Calculated properties

Al_4 cluster on the clean RuO₂(110) surface, lowest-energy structure lying parallel to the surface
functional: DFT-PBEsol
remark: the slab's magnetism may be an artefact
shortest Al-Al bond length in the cluster: 2.63 Å
distance to the nearest surface O atom: 1.75 Å
overall charge state of the cluster from Bader charge analysis: 6.30 e
total Hirshfeld spin moment of the cluster: 0.0 μ_B
binding energy of the cluster to the surface, relative to the free cluster in the same frozen geometry (positive if bound): 14.09 eV

adsorbate-free Mo(110), surface Mo atom (bonded to 10 Mo, and to O of the adsorbate; 0.1 Å above the adsorbate-free surface's top heavy atom; one of 2 alike) beside intact adsorbed HCHO, surface coverage 0.89 nm⁻²
functional: r2SCAN+rVV10
shortest Mo-Mo bond distance: 2.67 Å
longest Mo–Mo bond: 3.18 Å
Mo–O(ads) bond length: 2.20 Å